DFT-r2SCAN gives Ti4CN3 [Pmmm] (at 9 GPa) a cell volume per atom of 9 A^3/atom.
DFT (LDA) predicts that ε-Cu3Sn [Pmmn] (+1.2% biaxial strain in the (001) plane) has an electronic density of states near the Fermi level (within about 0.2 eV) of 0.251 states/eV per atom, an E_strain of 1.945 meV/atom and a mean in-plane stress (negative in compression) of 2.003 GPa.
DFT (LDA) predicts that CdSnO2 [Cmc21] (remark: doubtful: the gap is so narrow that the bands may be inverted) has an electron band mass of 0.25 m₀.
r2SCAN+rVV10 predicts that ZrSi3O8 [P3m1] has a theoretical minimum direct band gap of 4.848 eV.
revPBE predicts that Ta2V3CN4 [Amm2] has an electronic density of states near the Fermi level (within about 0.2 eV) of 0.405 states/eV per atom.
DFT-PBEsol gives CdZnSn2O6 [R3] (remark: without LO-TO splitting) a highest phonon wavenumber at q = 0 (without LO–TO splitting) of 601 cm^-1.
DFT-PBE gives Ga2HgSn [Cm] (on the lattice of HgPb2Sn) a Fermi-level density of states of 0.516 states/eV per atom.
PET-OMat-S (machine-learned potential) predicts that TlNaCl2 [P4/mmm] has a cell volume per atom of 26 A^3/atom.